GaN (P63mc) with Ge on 2.08% of the N sites (9.2×10²⁰ cm⁻³), periodic array of neutral dopants, at the undoped r2SCAN lattice, no spin-orbit coupling by LAK on r2SCAN geometries (remark: not checked against measurements; the valence band edge is ill-defined) → theoretical mean energy of the second-lowest minority-spin impurity band in the gap (above the valence band edge) 1.17 eV, theoretical bottom of the second-lowest minority-spin impurity band in the gap (above the valence band edge) 1.09 eV, theoretical top of the second-lowest minority-spin impurity band in the gap (above the valence band edge) 1.24 eV, filling of the second-lowest minority-spin impurity band in the gap 50 %, share on Ge of the second-lowest minority-spin impurity band in the gap 31 %, projected weight on the germanium dopant's neighbours of the second-lowest minority-spin impurity band in the band gap 26 %